Crystal & Symmetry & Functional & Density of states within about 0.4 eV of the Fermi level [states/eV per atom] \\
\hline
La3CoBi & I4/mcm & HSE & 0.496 \\